Simulation summary

Mn₂Os₃Si(101) (I4/mmm, tetragonal) by r2SCAN -> surface energy σ 2.92 J/m2
LaAc₃O₆ (P3̄m1, trigonal) by HSE06 -> formation energy from the elements -3.43 eV atom⁻¹
La₂Th₃CN₄(101̄10) (R3̄m, rhombohedral) by r2SCAN (remark: on (1 0 −1 10), N next to La and Th, H to N) -> DFT-r2SCAN energy of side-by-side NH₃ dissociation products -1.08 eV
LiMgBN₂ (I4̄m2, tetragonal) by r2SCAN+U, scaled to measurement -> Mn²⁺ emission energy (r2SCAN+U) 2.04 eV